* KYTe2 (R-3m), (10-10) surface, 10.2 Å film: DFT-PBEsol work function 3.39 eV
* AuZr$_{4}$As(101) surface (P4/mcc), 8.4 Å thick layer: DFT (LDA) work function 3.43 eV
* PdGaO2 (R-3m), (10-10) surface, 8.4 Å film: DFT-r2SCAN work function 5.72 eV
* CoCr$_{2}$B$_{2}$(101) surface (P4/mbm), 9.1 Å thick layer: DFT-HSE06 work function 3.95 eV
* PtCo$_{2}$(100) surface (C2/m), 15.4 Å thick layer: DFT-r2SCAN work function 4.68 eV
* CrTi$_{2}$(101) surface (I4/mmm), 14.5 Å thick layer: DFT-PBEsol work function 3.52 eV
* LaAsS (Pnma), (010) surface, 3.9 Å film: HSEsol (remark: doubtful) work function 4.85 eV
* VMoTa$_{4}$C$_{6}$(110) surface (C2/m), 8.8 Å thick layer: DFT-PBEsol work function 3.86 eV
* YInSe3 (R3m), sheet, 3 layers: rVV10 (remark: doubtful) work function 4.09 eV
* TiHf$_{4}$N$_{5}$(100) surface (I4/m), 10.6 Å thick layer: DFT-HSE06 work function 2.20 eV
* Sc$_{8}$Y(110) surface (I4/mmm), 20.7 Å thick layer: MS1 work function 2.82 eV
* ScLaP(100) surface (I4/mmm), 6.3 Å thick layer: rev-vdW-DF2 work function 3.16 eV